{"compound": "W5Si3/Ge(111) contact", "method": "r2SCAN with HSE06 band edges", "n-type Schottky barrier [eV]": 0.587, "p-type Schottky barrier [eV]": 0.0658}
{"compound": "cubic MgS(100) with a cubic PrN(100) overlayer", "method": "r2SCAN+rVV10 with HSE06 band edges", "remark": "4f levels left out", "valence band offset ΔEv (positive if lower in MgS) [eV]": 0.721, "conduction band offset ΔEc (positive if lower in MgS) [eV]": -2.70}
{"compound": "tetragonal CuGaS2(110) with an orthorhombic Gd3NbO7(100) overlayer, coincidence cell 2", "method": "r2SCAN+rVV10 with HSE06 band edges", "remark": "4f levels left out", "valence band offset ΔEv (positive if lower in CuGaS2) [eV]": -2.29, "conduction band offset ΔEc (positive if lower in CuGaS2) [eV]": -0.213}
{"compound": "Pmmn Cu3Sn(100) on I-42m Cu2CdSiTe4(110)", "method": "r2SCAN+rVV10", "remark": "this method failed a lab check: work of separation", "work per unit area to separate the interface into two free surfaces [J/m^2]": 0.934}